Simulation summary

Formula  System  Theory  Remark  log10 of the net rate per site in s⁻¹ at 150 °C, ignoring competing reactions  log10 of the net rate per site in s⁻¹ at 250 °C, ignoring competing reactions  log10 of the net rate per site in s⁻¹ at 350 °C, ignoring competing reactions  log10 of the net rate per site in s⁻¹ at 450 °C, ignoring competing reactions
hydroxylated SiO<sub>2</sub>(101) in the α-cristobalite phase with 4.9 single (Q³) silanol sites per nm²  reaction BuSH → SBu* + H* (by S-H scission, opening one of the surface's Si-O bonds; BuSH = butanethiol), 1.63 nm² surface unit cell, gas-phase pressure of 10 Pa  transition-state theory on ωB97M-V//r2SCAN+rVV10  r2SCAN+rVV10 missed its lab check on sticking probabilities; the product can fall back, so it assumes a further step that takes 1 s; with estimated vibrations  -27.2  -24.8  -23.2  -22.0
amorphous Si3N4 with 4.3 NH2 and 4.3 NH per nm²  reaction EtOH → OEt* + H* (by O-H scission, opening one of the surface's Si-N bonds; EtOH = ethanol), 1.16 nm² cell, gas at 10 Pa  transition-state theory on HSE06-D3(BJ)//r2SCAN+rVV10  r2SCAN+rVV10 missed its lab check on sticking probabilities; its edge-sharing tetrahedra may be unusually reactive; one patch of a glass that a learned potential made; the product can fall back, so it assumes a further step that takes 1 s; the slab has a lower form  -6.8  -5.6  -5.9  -6.8